Simulation summary

MACE-MPA-0+D3(BJ) (machine-learned potential) predicts that Sc3CuO6 [P-1] has a bulk modulus K of 173 GPa.
PBEsol gives Rb₂NaNbOF₅ [I4mm, #107] (remark: doubtful: the average over energy may be far from the value at the Fermi level itself, and can even change the other way) an electronic density of states near the Fermi level (within about 0.4 eV) of 0.293 states/eV per atom.
MS-B86bl gives MgIrZn(110) surface [I4mm, #107] (slab thickness = 17.8 Å) a workfunction of 4.31 eV.
r2SCAN gives InGa₂P₂Sb(010) surface [Imm2, #44] (slab thickness = 8.2 Å) a surface energy σ of 0.65 J/m^2.
MACE-MPA-0 (machine-learned potential) predicts that V₃BC [Cmcm, #63] has a bulk modulus K of 251 GPa.
PBEsol gives a neutral V vacancy in VSnS4 [Imma] (36-atom cell) an electronic density of states near the Fermi level (within about 0.4 eV) of 0.532 states/eV per atom, a spin polarization near EF of 13.15 %, a M_tot per cell of 1.477 μB and a maximum atom-resolved spin moment of 0.388 μB.
PET-OMat-S+D3(BJ) (machine-learned potential) gives Nb₂W₂O₁₁ [R3̄m, #166] a V/N of 16.3 Å^3/atom.
HSE06+D3(BJ) predicts that a neutral S-on-Mo antisite (next to 4 S and 2 Se) in MoVS2Se2 [Pm] (24-atom cell, from the pure elements) (remark: doubtful: it includes the strain energy of another functional's geometry) has a formation enthalpy of 5.91 eV.
r2SCAN gives the (110) surface of RuRh4Al5 [P4/mmm] (4.2 Å film) an average nearest-neighbor distance of 2.527 Å, a slab thickness d between the centres of the outermost atoms of 2.083 Å and a minimum atomic pair distance r_min of 2.524 Å.
LDA predicts that ordered In₀.₅Al₀.₅Se(010) surface [Cc, #9] (slab thickness = 13.0 Å) has an electron affinity of 3.88 eV.
HSE06 gives YNi₄GaAl₂(112̄0) surface [R3̄m, #166] (slab thickness = 10.0 Å) a theoretical band gap Eg of 0.00 eV.
r2SCAN predicts that a neutral H interstitial in MgFeCr4O8 [Imm2] (28-atom cell, from the pure elements) has a formation enthalpy of 1.82 eV.